Calculated properties

* surface reaction Al(acac)(ads) → Al(ads) + acac(ads) on Pt(111), acac: acetylacetonate: rev-vdW-DF2 (remark: this method puts whole depositions too far uphill) reaction energy for separately adsorbed reactants and products 2.10 eV
* beta-Si3N4, B(Si), neutral spin-1/2 defects at 1×10²⁰ cm⁻³, direction-averaged: PBEsol (partly with r²SCAN force constants) + T-matrix and Boltzmann transport (remark: the same calculation in r2SCAN missed its lab check; leaves out scattering by the defect's spin or reorientation; this method makes the pure crystal's conductivity far too high; sensitive to a small gap between the defect's levels) κ_lat at 300 K with the defects modeled as pure mass disorder 147 W/(m·K), lattice thermal conductivity at 300 K with defect scattering from force-constant changes only 118 W/(m·K)
* ordered Hf0.5Zr0.5O2 (Pc, monoclinic), W(Hf)-H(i) associate, net magnetization 1 μB (q = +2), 2 μB (q = +1), metastable geometry for q = +2: r²SCAN (remark: the pair isn't bound at some charges; such barriers missed their lab check, and real ones can be far lower) electron capture barrier Eb (classical, CCD, initial charge state q = +2) 0.56 eV, Marcus-theory energy barrier to electron capture, initial charge +2 0.49 eV
* cubic rocksalt (B1) GaN with calcium and niobium substituting 33.3% and 16.7% of the cations, respectively, zero pressure, one Ga24Ca16Nb8N48 SQS: r²SCAN+rVV10 mean net Bader charge of Ga 1.60 e, mean net Bader charge of Nb 2.39 e, mean net Bader charge of Ca 1.45 e, mean net Bader charge of N -1.68 e
* chlorine interstitial in low-density a-InGaZnO4 with a density of 5.24 g cm⁻³, at a site where it relaxes in charge state -1 to a chloride ion with one Cl–Zn bond of 2.52 Å and two Cl–In bonds of 2.70 and 2.87 Å, Fermi level at the CBM, relative to ½Cl2: r²SCAN (remark: a learned potential made the glass; not checked against measurements; one site in one model; includes a lasting rearrangement of the glass) E_form, charge state -1 -1.55 eV
* otherwise clean GaN(10-10), reaction B(C2H5)3(g) + NH2* → NH(B(C2H5)2)* + C2H6(g) (exchange with a surface group; the two bonds swap partners) at a surface Ga atom, a neighbouring N bears H, 1.32 nm² cell: rev-vdW-DF2//r²SCAN+rVV10 (remark: not checked against measurements) adsorption energy before reaction (negative if bound) -1.54 eV, overall reaction energy, from separated reactants to separated products -1.53 eV, reaction energy ΔE, separated reactants → adsorbed products (before desorption) -1.89 eV, product desorption energy 0.36 eV
* 4H-SiC (P63mc, hexagonal), S(C)-Ti(Si) associate, 4H polytype, charge 0, spin 1, on the quasi-cubic site of C and the quasi-cubic site of Si, about C3v symmetry, nucleus: S with 3 Si at 2.16 to 2.17 Å and 1 Ti at 2.31 Å, part of the defect, 2.31 Å from the atom with the most spin: HSE06 (remark: the isotropic part lacks core polarization) ³³S HFC tensor principal component (smallest in magnitude) -13.5 MHz, ³³S HFC tensor principal component (intermediate in magnitude) -13.5 MHz, sulfur-33 hyperfine interaction principal value of greatest magnitude -13.6 MHz
* AlN(0001), with three F for every four top Al atoms, C atom (bonded to O, and to Al of the surface) of intact adsorbed CO, coverage 1.00 per nm²: PBEsol ΔSCF on r²SCAN+rVV10 geometries (remark: not checked against measurements; the slab has an unscreened polarization field; a bond of the surface opens; less sure, as electrons probably drifted into a level that the hole pulls down) EB(C 1s) − EB(C 1s, C bonded to O in CO gas) -1.25 eV
* α-Al2O3 (0001) (hydroxylated, bridging OH: 15.3 nm⁻²), surface O atom (bonded to H and 2 Al, and to Mg of the adsorbate; 0.1 Å above the adsorbate-free surface's top heavy atom) beside the adsorbed product of the step O-H* + O-Mg(C5H5)* → (O)2Mg* + CpH (earlier: MgCp2 binds at O-H and loses Cp as CpH), adsorbed at an areal density of 0.73/nm²: r²SCAN+rVV10 (remark: the product may have lower forms) internuclear distance of the oxygen-hydrogen bond 0.97 Å, smallest bond length d(O–Al) 1.85 Å, O-Al bond length (max) 2.07 Å, substrate–adsorbate bond distance d(O–Mg) 1.89 Å
* YAG (Y3Al5O12) (Ia-3d, cubic), Fe(Y): r²SCAN with HSE06 band edges (remark: this method missed its lab check on levels) zero-phonon line for hole capture in charge state -1 3.45 eV, reorganisation energy λ for hole capture by a centre of charge -1 0.94 eV, mean energy of the phonons coupled to hole capture by a centre of charge -1 64 meV, lower limit of the Huang-Rhys parameter for hole capture at q = -1 14.7, classical NMP hole-capture barrier (initial charge state -1) 1.66 eV, photoluminescence linewidth at 300 K for recombination of a valence-band hole with the defect in charge state -1 0.63 eV
* Si, As(Si)-Ni(i) associate, total magnetic moment 0 μB for q = +1 and 1 μB for q = 0: r²SCAN + one-dimensional multiphonon theory with HSE06 coupling (remark: the pair isn't bound at some charges; depends on the cell's size; from an extrapolated curve; such values missed their lab check badly, and real capture can be far faster) direct nonradiative multiphonon electron capture cross section at T = 300 K, initial charge state +1 2.2e-14 cm²
* Rh-on-Rh(211) thermal ALD (Rh(C5H4Et)(cod) → O2 → H2), doses: 10 Pa for 2 s then 100 Pa for 10 s then 100 Pa for 10 s, with 5 s purges, cod: 1,5-cyclooctadiene: a mean-field microkinetic model on optB88-vdW//rev-vdW-DF2 (worse than guessing on published processes) (remark: this model missed its lab check; every site acts as a step edge in the model; the precursor already loosens a ligand as it lands; the model has no sink for the precursor's carbon, so any that stays limits growth; no sign that the precursor is stable; saturation is unsure, as dense layers rebuild the surface) ALD window upper limit (scan range 50–400 °C) 400 °C